Computed values

Y2NO (R-3m), (11-20) surface, 10.2 Å film; r²SCAN; average nearest-neighbor distance: 2.321 Å; vertical distance between the film's topmost and bottommost nuclei: 8.850 Å; minimum interatomic distance: 2.189 Å
rock-salt KH, neutral potassium vacancy (V_K), 32-atom simulation cell, K-rich chemical potentials; r²SCAN; defect formation energy: 3.50 eV
Al₂NiSr (No. 63), substitutional silicon on the aluminum site (Si_Al), 1 of 16 replaced; r²SCAN+rVV10; D(E) averaged from about 0.4 eV below to about 0.4 eV above EF: 0.473 states/eV per atom
Bi₂SnMg(110) slab (No. 122), 7.1 Å thick film; PBEsol+D3(BJ); VBM depth below vacuum: 4.37 eV
SnSr₂O₄ (No. 138), substitutional ruthenium on the tin site (Ru_Sn), 1 of 4 replaced; HSE; computed energy gap between occupied and unoccupied states: 2.006 eV; net spin magnetic moment per cell: 2 μB; largest single-site spin moment (m_max): 1.304 μB
Ge₂PN₃ (No. 4); r²SCAN; average distance between each N atom and its closest neighbour: 1.519 Å
Al₂CuAsSe₂ (No. 119); r²SCAN; mh* (harmonic average over directions): 0.449 mₑ
Al₅Ga₃P₅Sb₃ (No. 25), substitutional silicon on the aluminum site (Si_Al) (site 2 of 5), 1 of 10 replaced; PBEsol+D3(BJ); computed largest gap near EF: 0.238 eV; computed energy gap between occupied and unoccupied states: 0.000 eV
CeNiSi4 (Cmcm); r²SCAN; formation energy: -0.41 eV atom⁻¹
WTaSe₄ (No. 51); rev-vdW-DF2; D(E) averaged from about 0.4 eV below to about 0.4 eV above EF: 0.497 states/eV per atom
ordered Ta₀.₂₅Nb₀.₇₅P (No. 1), substitutional titanium on the tantalum site (Ti_Ta), 1 of 4 replaced; r²SCAN; lattice parameter a: 4.724 Å; unit-cell edge length b: 6.166 Å; unit-cell parameter c: 9.445 Å; ⟨dNN⟩ (dopant site, 6-fold coordination): 2.523 Å; relative variation of the volume per atom: -0.181 %
Al₂In₃NP₄ (No. 8); GGA-PBEsol (remark: doubtful); mh* (harmonic average over directions): 0.185 mₑ
TlHF₂ (No. 140); LDA (remark: doubtful); electron effective mass: 0.38 mₑ
Ni₃Co₄ (No. 176); HSE; D(E) averaged from about 0.4 eV below to about 0.4 eV above EF: 0.242 states/eV per atom; spin polarization near the Fermi level: -14.35 %; largest single-site spin moment (m_max): 2.163 μB
MgBaSiS₄ (No. 11), substitutional cesium on the barium site (Cs_Ba), 1 of 4 replaced; r²SCAN; lattice parameter a: 6.099 Å; unit-cell edge length b: 6.760 Å; unit-cell parameter c: 8.708 Å; ⟨dNN⟩ (dopant site, 13-fold coordination): 3.665 Å; relative variation of the volume per atom: 3.535 %
Hg₄Au₃AgSeS₃ (No. 1); SOGGA; electron effective mass: 0.20 mₑ
AgAuScY(110) slab (No. 216), 9.8 Å thick film; mBEEF; D(E) averaged from about 0.2 eV below to about 0.2 eV above EF: 0.901 states/eV per atom
BaPdSn (P213), (001) surface, 10.6 Å film; MS-PBEl; D(E) averaged from about 0.2 eV below to about 0.2 eV above EF: 0.597 states/eV per atom
MnPtFe10 (P1); GGA-PBEsol (remark: doubtful); total magnetic moment per atom: 0.04 μ_B/atom
CaSrGe(100) slab (No. 129), 17.1 Å thick film; GW (G0W0 from r²SCAN); computed E_gap: 0.69 eV
NiRb₂Cl₅ (No. 107); vdW-DF2; total magnetic moment per atom: 0.12 μ_B/atom
Ti3Co2Cu (P-3m1); GGA-PBEsol; lattice parameter a: 4.186 Å; unit-cell parameter c: 5.172 Å; ρ: 6.878 g/cm^3; average nearest-neighbor distance: 2.543 Å; minimum interatomic distance: 2.529 Å
WSTe (No. 187), substitutional chlorine on the tellurium site (Cl_Te), 1 of 8 replaced; LDA (remark: doubtful: it includes the strain energy of another functional's geometry); energy of substitution: -0.87 eV
Ru6Ge2Si (P-62m); HISS; average volume per atom: 13.1 Å3/atom